Simulation summary

At the PBEsol level, a supported Bi_5 cluster on bare RuO2(110) (most favorable adsorption geometry found, cluster unreacted with the surface) (remark: the same calculation in r2SCAN+rVV10 missed its lab check; the slab's magnetism may be an artefact) shows an energy per atom to break the cluster up completely into isolated adatoms on the surface of 0.47 eV, an energy cost of splitting off one atom as an isolated adatom of 0.42 eV, an average binding energy per atom of the supported cluster, free-atom reference (positive = bound) of 3.19 eV and an energy to split into supported clusters of 3 and 2 atoms of -0.04 eV.
According to HSE06, a Ga atom (bonded to 4 O at 1.78 to 1.96 Å; bonded to the added O; 5.4 Å into the amorphous InGaZnO4 from the interface) at interstitial O (charge +1; spin moment 1 μB; 5.5 Å into the amorphous InGaZnO4 from the interface) in a stack of amorphous Al2O3 on an amorphous InGaZnO4 substrate (remark: one small model of the interface; includes a wider rearrangement of the stack) has an IAO partial charge on Ga in the ground state of 1.11 e.
At the DD-PBE0 on HSE06 geometries level, Zn substituting for Al neighboring Ga substituting for Al in wurtzite AlN (space group No. 186) (0 charge state, S = 1/2, symmetry close to Cs) shows a net unpaired spin on all aluminum atoms combined of 0.00 electrons, a net unpaired spin on all gallium atoms combined of 0.00 electrons, a net unpaired spin on all nitrogen atoms combined of 0.95 electrons and a net unpaired spin on all zinc atoms combined of 0.05 electrons.
At the DD-r²SCAN level, Hf substituting for Al neighboring Ga substituting for Al in α-Al2O3 (space group No. 167) (ground-state configuration in each charge state) (remark: not checked against measurements) shows a (+/-) charge transition level above the VBM of 7.52 eV, a pressure dependence of the (+1/-1) level above E_V, d(E_T − E_V)/dP of 26 meV/GPa and a pressure coefficient of the depth of the (+1/-1) charge transition level below the conduction band edge of 24 meV/GPa.
According to r2SCAN, an In atom (bonded to 5 O; to 6 O without the defect; 2.06 Å from the defect) at an O vacancy (charge 0; the missing O was bonded to 2 In and 2 Zn; nearest metals Zn at 1.7 Å, In at 1.8 Å, In at 2.1 Å, Zn at 2.3 Å and Zn at 3.0 Å) in amorphous In-Zn mixed oxide with a molar In-to-Zn ratio of 1:1 (remark: such values missed their lab check, which had only other elements; a learned potential made the glass; the sign means little, as η is near 1) has a C_Q(¹¹⁵In) of -118 MHz and an EFG asymmetry parameter η of 0.93.
At the HSE06 ΔSCF on r²SCAN+rVV10 geometries level, a Cl atom (bonded to Si of the surface) of reacted Cl2 (split into Cl (on Ge) and Cl (on Si)) on Si0.5Ge0.5(100) with Si–OH and Ge–H on every dimer, alternating sides along the dimer row (coverage 0.82 × 10¹⁴ cm⁻²) (remark: not checked against measurements; one random arrangement of the alloy; other products may be lower) shows a Cl 2p3/2 core-level shift with respect to Cl bound to another Cl in gaseous Cl2 of -4.23 eV.
At the HSE06-D3(BJ)//r²SCAN+rVV10 level, the etch step SF6(g) → F (on 1 W) + SF5 (on 1 O) (SF6 breaking its S-F bond) on clean m-WO3(001) (simulation cell with a 1.08 nm² cross-section parallel to the surface) (remark: not checked against measurements) shows an E_ads of the reactant prior to reaction (more negative = stronger binding) of -0.40 eV, a reaction energy relative to the separated reactants of 0.04 eV and a ΔE of the same dissociation (separated reactants → most stable product found, not necessarily bonded as written) of -0.04 eV.
At the HSE06 on r²SCAN geometries level, an O atom (bonded to 1 In, 1 Ga and 1 Zn; 3.73 Å from the defect) at an O vacancy (charge +2; the missing O was bonded to 2 In and 2 Zn; nearest metals Zn at 2.2 Å, In at 2.2 Å, Zn at 2.6 Å, In at 2.6 Å and Ga at 3.3 Å) in a-InGaZnO (In:Ga:Zn = 5:1:6) (remark: such values missed their lab check; a learned potential made the glass) shows a C_Q (e²qQ/h) of ¹⁷O of 3.31 MHz.
According to DD-RSH-CAM, Y substituting for Zn in MgZnO2 (space group No. 26) (alloy with an ordered atomic arrangement) (remark: a further charge may be stable; this method missed its lab check) has a maximum stable charge state, q_max of 1 e and a lowest stable charge state q of 0.00 e.
According to HSE06 + one-dimensional multiphonon theory, Ge substituting for Ga neighboring F substituting for N in hexagonal GaN (spin-polarized, total moment 1 μB at charge state +2 and 0 μB at charge state +1) (remark: one charge is never the lowest (negative U); the pair isn't bound at some charges; from an extrapolated curve; such values missed their lab check badly, and real capture can be far faster) has a σ_n(T = 300 K) for direct multiphonon capture of an electron at a defect of charge +2 of 1.4e-14 cm², a σ_n(T = 150 K) for direct multiphonon capture of an electron at a defect of charge +2 of 8.4e-15 cm², a σ_n(T = 450 K) for direct multiphonon capture of an electron at a defect of charge +2 of 2.4e-14 cm², a direct multiphonon electron capture coefficient at 300 K for the defect in charge state +2 of 3.6e-07 cm³/s and an E_σ for electron capture near 300 K, initial charge state q = +2 of 0.03 eV.
At the G0W0@ωB97X-D3(BJ)//ωB97X-D3(BJ) level, gaseous AsO2I (name: iododioxoarsenic) (remark: not checked against measurements) shows a binding energy of occupied level 10, counted from the highest, with levels of like energy grouped of 23.3 eV, a binding energy of occupied level 11, counted from the highest, with levels of like energy grouped of 29.6 eV and a binding energy of occupied level 12, counted from the highest, with levels of like energy grouped of 31.0 eV.
At the r²SCAN+rVV10 level, the etch step XeF2(g) → F (on 1 Ga) + XeF (near the surface, with no covalent bond to it) (XeF2 breaking its Xe-F bond) on clean GaP(110) surface (simulation cell with a 1.25 nm² cross-section parallel to the surface) shows a ZPVE correction to the adsorption energy before reaction of 0 eV and a ΔE_ZPE for the reaction, from isolated reactants to product of -0.02 eV.
According to r²SCAN ΔSCF on r²SCAN+rVV10 geometries, a Cl atom (bonded to Mo; one of 2 alike) of intact adsorbed MoO2Cl2 on (2×1)-reconstructed Ge(100) surface with one Ge–OH and one Ge–H per dimer, all Ge–OH on the same side of the row (coverage 0.78 × 10¹⁴ cm⁻²) (remark: its lab check passed, but had no case like this; less sure, as electrons probably drifted into a level that the hole pulls down) has a binding energy E_b of the chlorine 2p3/2 level with respect to the vacuum level of the surface without adsorbates (calibrated to one measured line) of 203.57 eV.
At the r²SCAN+rVV10//rev-vdW-DF2 level, the reaction Ta(CH3O)4(NH)* + H* → Ta(CH3O)3(NH)* + CH3OH* on N-terminated ε-TaN(10-11) (remark: this method puts whole depositions too far uphill) shows an energy change of the surface reaction, each species adsorbed on its own of 0.71 eV.
At the r2SCAN level, polar orthorhombic (Pca21) HfO2 with Al on 3.12% of the cation sites and P on 3.12% of the cation sites (stress-free, one quasi-random Hf30AlPO64 cell) (remark: not checked against measurements; a more distorted form of the stress-free polar phase is lower) shows a calculated electronic band gap (counting any defect levels) of 4.8 eV.
According to optB86b-vdW on r²SCAN geometries, La dissolved in RuTi (space group No. 221) (chemical-potential range limited by precipitation of the pure elements or by vacancies forming spontaneously, without other compounds as competing phases) (remark: the same calculation in r2SCAN missed its lab check; may not be converged with the cell's size; this route is in doubt) has an equilibrium activation energy Q for diffusion via Ru vacancies in the Ru-rich limit, measured from its lowest-energy site of 9.16 eV and an equilibrium activation energy Q for diffusion via Ru vacancies in the Ti-rich limit, measured from its lowest-energy site of 4.57 eV.
At the HSE06 level, Al/Cl co-substituted polar orthorhombic Hf0.5Zr0.5O2, Al at 6.25% of the cation sublattice and Cl at 3.12% of the anion sublattice (mechanically free, single Hf15Zr15Al2O62Cl2 SQS, monodomain, long axis as 1, polarization as 3, sign of P taken from the fluorite reference) (remark: not checked against measurements) shows an e33 of -1.97 C/m2, an e31 of -3.32 C/m2, an e32 of -2.16 C/m2, an e15 of -0.62 C/m2 and an e24 of 0.26 C/m2.
According to harmonic transition-state theory on RPBE//rev-vdW-DF2, the reaction Hf(N(CH3)2)2CpN* → Hf(N(CH3)2)2(Cp)* + N* on Hf/N-terminated HfN(100) (remark: only an estimate, as no saddle converged) has a log₁₀ of the forward rate constant k_f (s⁻¹) at 200 °C of -12.5, a log₁₀ of the forward rate constant k_f (s⁻¹) at 300 °C of -8.1 and a log₁₀ of the forward rate constant k_f (s⁻¹) at 400 °C of -5.0.
According to LDA, rock salt GaN with P on 4.17% of the anion sites (Ga48P2N46 cell at its equilibrium lattice parameters) (remark: the same calculation in HSE06 missed its lab check) has a calculated electronic band gap (counting any defect levels) of 1.5 eV.
According to HSE06 on r²SCAN geometries, an O atom (bonded to 2 In and 1 Zn; 2.44 Å from the defect) at an O vacancy with one H 2.7 Å away (charge -1; as H on metal; the missing O was bonded to 2 In and 1 Ga; the metals nearest to the vacant site are In at 1.5 Å, Ga at 1.7 Å, In at 2.9 Å, Zn at 3.2 Å and In at 3.3 Å) in amorphous In-Ga-Zn oxide (In:Ga:Zn = 3:1:1) (remark: such values missed their lab check; a learned potential made the glass; metals trap two of the electrons, and in HSE06 such forms are almost never as stable as charge +1; includes a lasting rearrangement of the glass) has a C_Q (e²qQ/h) of ¹⁷O of 4.12 MHz.
According to r²SCAN+rVV10, a vacuum-separated ZrO2 (001) slab containing 6 cation layers and constructed from the monoclinic structure (space group P21/c) (2×1 cell, bare, 1 La_Zr + 1 H_i per 54 Å² cell, dopants in the middle layers) (remark: not checked against measurements; the k-mesh can miss a band edge) has a surface ionization potential on the side where the vacuum level lies higher of 8.12 eV, an ionization energy of the surface with the lower vacuum level of 7.96 eV, an EA (higher-vacuum-level surface) of 3.95 eV, an E_vac − E_CBM on the side where the vacuum level is lower of 3.78 eV and a calculated electronic band gap (counting any surface states) of 4.2 eV.
At the LAK + Landauer transport level, Ti substituting for Ni at the Σ5 (210)[001] symmetric tilt grain boundary in CsCl-type NiAl (1.36 solute atoms per nm²) (remark: the same calculation in r2SCAN missed its lab check on pure metals' clean boundaries; may not be converged) shows an increase in resistance-area product over the clean boundary of 0.363 fΩ m², a RA of 1.21 fΩ m², a mean electron reflectivity of 55.2 % and a Landauer G/A of 0.4545 ×10¹⁵ S/m².
According to r2SCAN, Ni solute at the (11-23)[1-100] symmetrical tilt grain boundary in hcp Ru (solute swapped for a Ru atom 0.6 Å from the plane of the boundary, one per 0.83 nm² of boundary area) (remark: this method missed its lab check) has an E_seg relative to a substitutional site in bulk Ru (negative if bound) of -0.34 eV.
At the r²SCAN ΔSCF on r²SCAN+rVV10 geometries level, a surface Pd atom (bonded to 9 Pd, and to O of the adsorbate; 0.1 Å above the adsorbate-free surface's top heavy atom) beside intact adsorbed MeOH on bare Pd(111) slab (coverage 0.95 × 10¹⁴ cm⁻²) shows a BE(Pd 3d5/2) relative to the Fermi edge with single-line experimental calibration of 334.97 eV, a Pd 3d5/2 BE shift from the substrate signal of -0.11 eV, an initial-state Pd 3d5/2 chemical shift referenced to the substrate signal of -0.09 eV and a final-state relaxation term in BE(Pd 3d5/2) − BE(substrate Pd 3d5/2) of -0.02 eV.